According to r2SCAN+rVV10, the etch step (*Ge)SiBr3 + H(g) → *Ge• + SiHBr3(g) (H• breaking the last Si-Ge back bond, from the Si side) on mono-H-terminated Ge(111), one H per top-layer Ge (1.25 nm² cell) has a difference in zero-point vibrational energy between the separated products and the separated reactants of 0.21 eV.